Simulation summary

| Formula | Symmetry | Method | Result |
|---|---|---|---|
| Zn3Ba | P63/mmc | r2SCAN meta-GGA | average net Bader charge per Ba atom 1.23 e; average net Bader charge per Zn atom -0.41 e |
| Pt3Rh2Co | P21/m | r2SCAN meta-GGA | average net Bader charge per Co atom 0.66 e; average net Bader charge per Rh atom 0.11 e; average net Bader charge per Pt atom -0.30 e |
| CoLi3Na3F8 | C2/m | r2SCAN+U | average net Bader charge per Na atom 0.89 e; average net Bader charge per Li atom 0.92 e; average net Bader charge per Co atom 1.48 e; average net Bader charge per F atom -0.86 e |
| InLa5S8 | I-4 | r2SCAN meta-GGA | average net Bader charge per La atom 1.91 e; average net Bader charge per In atom 0.66 e; average net Bader charge per S atom -1.28 e |
| BaO6 | C2/c | r2SCAN meta-GGA | average net Bader charge per Ba atom 1.68 e; average net Bader charge per O atom -0.28 e |
| CuBa2F6 | C2/m | r2SCAN+U | average net Bader charge per Ba atom 1.73 e; average net Bader charge per Cu atom 1.41 e; average net Bader charge per F atom -0.81 e |
| Ru5Sc2B4 | Pbam | r2SCAN meta-GGA | average net Bader charge per Sc atom 1.57 e; average net Bader charge per Ru atom -0.36 e; average net Bader charge per B atom -0.34 e |
| CoMnYSi2 | I-4m2 | r2SCAN meta-GGA | average net Bader charge per Y atom 1.69 e; average net Bader charge per Mn atom 0.30 e; average net Bader charge per Co atom -0.47 e; average net Bader charge per Si atom -0.76 e |
| Li2SrNb2O7 | Cmcm | r2SCAN meta-GGA | average net Bader charge per Li atom 0.91 e; average net Bader charge per Sr atom 1.64 e; average net Bader charge per Nb atom 2.88 e; average net Bader charge per O atom -1.31 e |
| Rb2BaSn2Te4 | C2/m | r2SCAN+rVV10 | average net Bader charge per Rb atom 0.79 e; average net Bader charge per Ba atom 1.38 e; average net Bader charge per Sn atom 0.51 e; average net Bader charge per Te atom -0.99 e |
| Ga2RhCa3 | Pnma | r2SCAN meta-GGA | average net Bader charge per Ca atom 1.33 e; average net Bader charge per Rh atom -1.62 e; average net Bader charge per Ga atom -1.18 e |
| Li3Sb11S18 | P1 | r2SCAN+rVV10 | average net Bader charge per Li atom 0.90 e; average net Bader charge per Sb atom 1.27 e; average net Bader charge per S atom -0.92 e |
| C14H12O8Zn2 | I41/a | r2SCAN+rVV10 | average net Bader charge per Zn atom 1.43 e; average net Bader charge per H atom 0.03 e; average net Bader charge per C atom 0.50 e; average net Bader charge per O atom -1.27 e |
| VRaSeS2 | Amm2 | r2SCAN+rVV10 | average net Bader charge per Ra atom 1.56 e; average net Bader charge per V atom 1.54 e; average net Bader charge per Se atom -0.98 e; average net Bader charge per S atom -1.06 e |
| UCeSr2O6 | P21/c | r2SCAN+U | average net Bader charge per Sr atom 1.61 e; average net Bader charge per Ce atom 2.10 e; average net Bader charge per U atom 2.77 e; average net Bader charge per O atom -1.35 e |
| CuBa3 | P4/mmm | r2SCAN meta-GGA | average net Bader charge per Ba atom 0.48 e; average net Bader charge per Cu atom -1.43 e |
| TiMnCa2O6 | I4/m | r2SCAN+U | average net Bader charge per Ca atom 1.62 e; average net Bader charge per Mn atom 2.04 e; average net Bader charge per Ti atom 2.37 e; average net Bader charge per O atom -1.27 e |
| Th3Sb4 | I-43d | r2SCAN+rVV10 | average net Bader charge per Th atom 1.76 e; average net Bader charge per Sb atom -1.32 e |
| Ba2Pd4PtBi3 | P-4m2 | r2SCAN+rVV10 | average net Bader charge per Ba atom 1.29 e; average net Bader charge per Pd atom -0.51 e; average net Bader charge per Pt atom -0.70 e; average net Bader charge per Bi atom 0.06 e |
| MoSnMgO6 | P42nm | r2SCAN meta-GGA | average net Bader charge per Mg atom 1.77 e; average net Bader charge per Sn atom 2.63 e; average net Bader charge per Mo atom 2.94 e; average net Bader charge per O atom -1.22 e |
| InY6Si2 | Immm | r2SCAN meta-GGA | average net Bader charge per Y atom 1.10 e; average net Bader charge per In atom -2.51 e; average net Bader charge per Si atom -2.05 e |
| Zn5Ca2Ge3 | Ibam | r2SCAN meta-GGA | average net Bader charge per Ca atom 1.41 e; average net Bader charge per Zn atom -0.04 e; average net Bader charge per Ge atom -0.87 e |
| Fe5B3 | I4/mcm | r2SCAN meta-GGA | average net Bader charge per Fe atom 0.44 e; average net Bader charge per B atom -0.74 e |
| trineptunium octoxide (Np3O8) | Cmmm | r2SCAN+U | average net Bader charge per Np atom 2.84 e; average net Bader charge per O atom -1.07 e |
| GdMnO3 | Pnma | r2SCAN+U | average net Bader charge per Gd atom 2.17 e; average net Bader charge per Mn atom 1.80 e; average net Bader charge per O atom -1.32 e |
| GaNiEr3S7 | P63 | r2SCAN meta-GGA | average net Bader charge per Er atom 2.00 e; average net Bader charge per Ni atom 0.81 e; average net Bader charge per Ga atom 1.33 e; average net Bader charge per S atom -1.16 e |
| AlGaNi2Mg4 | P-6m2 | r2SCAN meta-GGA | average net Bader charge per Mg atom 1.48 e; average net Bader charge per Ni atom -2.88 e; average net Bader charge per Ga atom -0.77 e; average net Bader charge per Al atom 0.61 e |
| Zn8AgMg3 | P3m1 | r2SCAN meta-GGA | average net Bader charge per Mg atom 1.57 e; average net Bader charge per Ag atom -0.42 e; average net Bader charge per Zn atom -0.54 e |
| Sn2In3PtSc3 | P-62m | r2SCAN meta-GGA | average net Bader charge per Sc atom 1.48 e; average net Bader charge per Pt atom -1.77 e; average net Bader charge per In atom 0.05 e; average net Bader charge per Sn atom -1.41 e |
| Be26CeLa | F432 | r2SCAN meta-GGA | average net Bader charge per La atom 1.32 e; average net Bader charge per Ce atom 1.36 e; average net Bader charge per Be atom -0.10 e |
| Zr4MgTe8 | C2/m | r2SCAN+rVV10 | average net Bader charge per Mg atom 1.64 e; average net Bader charge per Zr atom 1.70 e; average net Bader charge per Te atom -1.05 e |
| Cr2GaO6 | P42/mnm | r2SCAN+U | average net Bader charge per Ga atom 2.05 e; average net Bader charge per Cr atom 2.15 e; average net Bader charge per O atom -1.06 e |